DFT results

formula	system	functional	remark	Al-O separation at the saddle point for the dissociating bond [Å]	magnitude of the TS imaginary frequency with the slab atoms held fixed [cm^-1]	q_Bader(ads) at the TS [e]	zero-point energy contribution to the forward activation barrier [eV]
Al(CH3CH(CH2)CH3)2(acac)* → Al(CH3CH(CH2)CH3)2* + acac* on the Al/Ru-terminated RuAl(110) surface	acac: acetylacetonate	rev-vdW-DF2	the barrier may be too low, as DFT didn't follow the whole path; DFT didn't follow the whole path	2.51	119	-0.95	-0.01